Hf4RhCd (space group P4/mmm, no. 123) by HSE06 → density of states N(E) averaged over approximately EF ± 0.2 eV 0.478 states/eV per atom
TiW (space group P4/nmm, no. 129) by LDA → density of states N(E) averaged over approximately EF ± 0.2 eV 1.444 states/eV per atom, average vF 3.390 10⁵ m/s